DFT results

With ωB97X-D3(BJ), we obtain for CrO2Cl2 + BH3 → CrH(O)2Cl + BH2Cl (gas-phase ligand exchange) a distance between the Cr and Cl atoms of the reacting bond in the first reactant of 2.11 angstrom, a first-reactant Mayer bond order for the Cr–Cl bond that undergoes reaction of 1.05, a Hirshfeld charge of Cr in the first reactant of 0.70 e, a bond distance d(B–H) (reactant 2, reacting bond) of 1.20 angstrom, a Mayer bond order of the reacting B-H bond in the second reactant of 0.98 and a q(B) (Hirshfeld, second reactant) of 0.18 e.
Calculations on the reactant complex of the gas-phase ligand exchange CrO2Cl2 + AlH3 → CrH(O)2Cl + AlH2Cl (singlet) with ωB97X-D3(BJ) yield a r(Cr–Cl) of the scissile bond of 2.09 angstrom, a Mayer bond index of the Cr-Cl bond that the reaction cleaves of 1.09, a r(Al–H) of the scissile bond of 1.60 angstrom, a Mayer bond index of the Al-H bond that the reaction cleaves of 0.93, a separation of the chromium and hydrogen atoms between which the reaction forms a bond of 3.42 angstrom and a Cr-H Mayer bond order (bond formed by the reaction) of 0.03.
Calculations on the gas-phase silylation reaction CrO2Cl2 + Si2H6 → CrO2(SiH3)Cl + SiH3Cl with ωB97X-D3(BJ) yield a distance between the Cr and Cl atoms of the reacting bond in the first reactant of 2.11 angstrom, a first-reactant Mayer bond order for the Cr–Cl bond that undergoes reaction of 1.05, a Hirshfeld charge of Cr in the first reactant of 0.70 e, a second-reactant Si-Si bond length for the bond that reacts of 2.33 angstrom, a Si–Si Mayer BO (reacting bond of reactant 2) of 0.95 and a Hirshfeld partial charge on Si at the reaction site of the second reactant of 0.2 e.
Calculations on the product complex of the vapor-phase ligand redistribution CrO2Cl2 + Zn(C2H5)2 → CrO2(C2H5)Cl + Zn(C2H5)Cl (singlet spin state) with ωB97X-D3(BJ) yield a r(Cr–Cl) of the scissile bond of 3.82 angstrom, a Mayer bond index of the Cr-Cl bond that the reaction cleaves of 0.03, a r(Zn–C) of the scissile bond of 4.14 angstrom, a Mayer bond index of the Zn-C bond that the reaction cleaves of 0.00, a separation of the chromium and carbon atoms between which the reaction forms a bond of 1.97 angstrom and a Cr-C Mayer bond order (bond formed by the reaction) of 1.02.